| Compound | Case | Method | Remark | Tantalum character of the conduction band edge [%] | Exchange splitting of the conduction band minimum (minority minus majority spin) [eV] |
|---|---|---|---|---|---|
| InGaZnO4 (R3m) with Ta on 25% of the Ga sites (3.1×10²¹ cm⁻³) | crystal with Ga and Zn in separate layers, periodic array of neutral dopants, at the undoped r2SCAN lattice, no spin-orbit coupling | HSE06 on r²SCAN geometries | not checked against measurements; dopant states pin the Fermi level, so the carrier count is an estimate | 2.3 | -0.019 |
| InGaZnO4 (R3m) containing 3.1×10²¹ cm⁻³ of Ta_In defects (25% of In sites) | ordered uncharged dopants in a crystal with separate gallium and zinc layers, r2SCAN-optimized lattice of the undoped material, spin-orbit effects ignored | TASK on r²SCAN geometries | not checked against measurements; dopant states pin the Fermi level, so the carrier count is an estimate | 9.2 | 0.218 |